Calculated properties

| formula | space group | case | theory | remark | result |
|---|---|---|---|---|---|
| phi-Mn3Al10 | - | single selenium impurity atom | r²SCAN | it replaces Al | heat of solution at saturation 2.32 eV; change of volume 6.3 Å³ per solute atom |
| BaIn2O4 | P21/m | indium vacancy (V_{In}), 2e (0.84, 0.25, 0.89) | r2SCAN with HSE06 band edges | - | transition level above valence band (+3/+2) 0.18 eV; transition level below conduction band (+3/+2) 3.52 eV; transition level above valence band (+2/+1) 0.63 eV; transition level below conduction band (+2/+1) 3.07 eV; transition level above valence band (+1/0) 0.86 eV; transition level below conduction band (+1/0) 2.84 eV |
| MgCd3Te4 | I-42m | cadmium vacancy (V_{Cd}), defect at 4d (0, 0.5, 0.25), synthesis conditions under which it forms most readily | r2SCAN+rVV10 with HSE06 band edges | further charges may be stable | formation energy with Fermi level in mid gap 1.33 eV |
| arsenopyrite-type RhP2 | - | small electron polaron | r²SCAN | no self-trapped carrier was found | trapping energy 0.00 eV |